DFT results

## the second intermediate in the aqueous cleavage of the In-O bond of [In(OH)3-OSi(OH)3]⁻ (a cluster model of a silicate of In) by F⁻, 3 further explicit waters, etchant at 1 mol/L, a path on which the metal first binds the new group; at this point: with the bond whole and a new group other than water on the metal
B3LYP-D4/C-PCM results
remark: continuum solvation is poor at so high a charge
In-O distance (bond to the leaving group): 2.594 Å
In-F distance (new bond): 2.115 Å
angle between the new bond and the bond to the leaving group: 177 degrees

## In₂O₃ model cluster In(OH)₂(H₂O)-OIn(OH)₂(H₂O) at the second intermediate of its indium–oxygen bond cleavage by H₂SO₄ in aqueous medium, 3 further explicit waters, etchant at 1 mol/L, its parts already together, a path on which the metal first binds the new group; at this point: with the bond whole and a new group other than water on the metal
B3LYP-D4/C-PCM results
In-O distance (bond to the leaving group): 2.440 Å

## the first intermediate in the aqueous cleavage of the In-O bond of In(OH)2(H2O)-OZn(OH)(H2O)2 (a cluster model of an oxide of In, Ga, Zn or Sn, such as IGZO or ITO) by HF2⁻, 3 further explicit waters, etchant at 1 mol/L, a path on which the metal first binds the new group; at this point: with the bond whole and a new group other than water on the metal
B3LYP-D4/C-PCM results
In-O distance (bond to the leaving group): 2.151 Å
In-F distance (new bond): 2.132 Å
angle between the new bond and the bond to the leaving group: 90 degrees

## transition state 2 of the aqueous-phase In(OH)₂(H₂O)-OIn(OH)₂(H₂O) + HBr reaction (In–O scission, cluster model of In₂O₃), 3 further explicit waters, etchant at 1 mol/L, its parts already together, a path on which the metal first binds the new group; at this point: In-O breaks
B3LYP-D4/C-PCM results
In-O distance (bond to the leaving group): 2.960 Å
magnitude of the imaginary frequency: 90 cm-1

## the third transition state in the aqueous cleavage of the In-O bond of In(OH)2(H2O)-OIn(OH)2(H2O) (a cluster model of In2O3) by NH2OH (by its O), 3 further explicit waters, etchant at 1 mol/L, a path on which the metal first binds the new group; at this point: In-O breaks
B3LYP-D4/C-PCM results
In-O distance (bond to the leaving group): 3.136 Å
magnitude of the imaginary frequency: 76 cm-1

## gaseous [In(OMe)]2
PBE0-D3(BJ) results
In-O distance (centre to ligand): 2.218 Å
intrinsic atomic orbital charge on the central In: 0.48 e
Bader charge on the central In: 0.73 e
distance between the two central atoms: 3.577 Å

## first intermediate in the aqueous cleavage of the In-O bond of In(OH)2(H2O)-OSn(OH)3 (a cluster model of an oxide of In, Ga, Zn or Sn, such as IGZO or ITO) by HF2⁻, 3 further explicit waters, etchant at 1 mol/L, a path on which the metal first binds the new group; at this point: with the bond whole and a new group other than water on the metal
B3LYP-D4/C-PCM results
In-O distance (bond to the leaving group): 2.212 Å
In-F distance (new bond): 2.085 Å
angle between the new bond and the bond to the leaving group: 94 degrees

## the second intermediate in the aqueous cleavage of the In-O bond of In(OH)2(H2O)-OGa(OH)2(H2O) (a cluster model of an oxide of In, Ga, Zn or Sn, such as IGZO or ITO) by HF2⁻, 3 further explicit waters, etchant at 1 mol/L, a path on which the metal first binds the new group; at this point: with the bond whole and a new group other than water on the metal
B3LYP-D4/C-PCM results
In-O distance (bond to the leaving group): 2.204 Å

## gaseous In(hfac)⁻, doublet, anion of: (hexafluoroacetylacetonato)indium
ωB97X-D3(BJ) results
In-O distance (center to ligand): 2.159 Å
O-In-O angle: 87 degrees

## second transition state for In–O bond cleavage by aqueous F⁻ in the In₂O₃ cluster model In(OH)F(H₂O)-OIn(OH)₂(H₂O), 3 further explicit waters, etchant at 1 mol/L, a path on which the metal first binds the new group; at this point: In-O breaks
B3LYP-D4/C-PCM results
In-O distance (bond to the leaving group): 3.123 Å
magnitude of the imaginary frequency: 75 cm-1

## gaseous In(dmap), dmap: 1-dimethylamino-2-propoxo
PBE0-D3(BJ) results
In-O distance (centre to ligand): 2.074 Å
In-N distance (centre to ligand): 2.583 Å
intrinsic atomic orbital charge on the central In: 0.41 e
Bader charge on the central In: 0.67 e

## second transition state for In–O bond cleavage by aqueous Cl⁻ in the In₂O₃ cluster model In(OH)₂(H₂O)-OIn(OH)₂(H₂O), 3 further explicit waters, etchant at 1 mol/L, a path on which the metal first binds the new group; at this point: In-O breaks
B3LYP-D4/C-PCM results
In-O distance (bond to the leaving group): 2.987 Å
magnitude of the imaginary frequency: 94 cm-1

## reaction intermediate for cleavage of the In–O bond in In(OH)₂(H₂O)-OIn(OH)₂(H₂O) (In₂O₃ cluster model) by HF in aqueous solution, 3 further explicit waters, etchant at 1 mol/L, a path on which the metal first binds the new group; at this point: with the bond whole and a new group other than water on the metal
B3LYP-D4/C-PCM results
In-O distance (bond to the leaving group): 2.213 Å
In-F distance (new bond): 2.095 Å
angle between the new bond and the bond to the leaving group: 176 degrees

## the third transition state in the aqueous cleavage of the In-O bond of In(OH)2(H2O)-OGa(OH)2(H2O) (a cluster model of an oxide of In, Ga, Zn or Sn, such as IGZO or ITO) by H2O2 (keeping its O-O bond), 3 further explicit waters, etchant at 1 mol/L, a path on which the metal first binds the new group; at this point: In-O breaks
B3LYP-D4/C-PCM results
In-O distance (bond to the leaving group): 3.289 Å
magnitude of the imaginary frequency: 63 cm-1

## transition state in the aqueous cleavage of the In-O bond of In(OH)2(H2O)-OSn(OH)3 (a cluster model of an oxide of In, Ga, Zn or Sn, such as IGZO or ITO) by OH⁻, 3 further explicit waters, etchant at 1 mol/L, hydrolysis; at this point: In-O breaks
B3LYP-D4/C-PCM results
In-O distance (bond to the leaving group): 3.169 Å
magnitude of the imaginary frequency: 57 cm-1

## third transition state in the aqueous cleavage of the In-O bond of In(OH)2(H2O)-OSn(OH)3 (a cluster model of an oxide of In, Ga, Zn or Sn, such as IGZO or ITO) by H2O2 (keeping its O-O bond), 3 further explicit waters, etchant at 1 mol/L, a path on which the metal first binds the new group; at this point: In-O breaks
B3LYP-D4/C-PCM results
In-O distance (bond to the leaving group): 2.915 Å
magnitude of the imaginary frequency: 91 cm-1

## transition state 1 of the In(OH)₂(H₂O)-OIn(OH)₂(H₂O) + H₂PO₄⁻ reaction in water (In–O scission, cluster model of In₂O₃), 3 further explicit waters, etchant at 1 mol/L, a path on which the metal first binds the new group; at this point: In-O forms
B3LYP-D4/C-PCM results
In-O distance (bond to the leaving group): 2.150 Å
magnitude of the imaginary frequency: 45 cm-1
In-O distance (forming bond): 3.097 Å
angle between the forming bond and the bond to the leaving group: 58 degrees

## gaseous In(OiPr)3
PBE0-D3(BJ) results
In-O distance (centre to ligand): 1.983 Å
intrinsic atomic orbital charge on the central In: 1.27 e
Bader charge on the central In: 1.80 e

## intermediate state in In-O bond cleavage by Cl⁻(aq) in In₂O₃ modeled as the cluster In(OH)₂(H₂O)-OIn(OH)₂(H₂O), 3 further explicit waters, etchant at 1 mol/L, a path on which the metal first binds the new group; at this point: with the bond whole and a new group other than water on the metal
B3LYP-D4/C-PCM results
In-O distance (bond to the leaving group): 2.142 Å
In-Cl distance (new bond): 2.514 Å
angle between the new bond and the bond to the leaving group: 97 degrees

## gaseous In(OiPr)⁺, doublet, cation of: isopropoxoindium
ωB97X-D3(BJ) results
In-O distance: 2.424 Å

## gaseous In(OH)3, name: trihydroxoindium
ωB97X-D3(BJ) results
In-O distance (center to ligand): 1.971 Å
O-In-O angle: 120 degrees